DFT results

According to DFT-PBE, BaSnAs$_{2}$ [I-42d] has a formation energy of -0.59 eV per atom.
According to r²SCAN+rVV10, CsCu4Se3 [P4/mmm] has a formation energy of -0.46 eV per atom.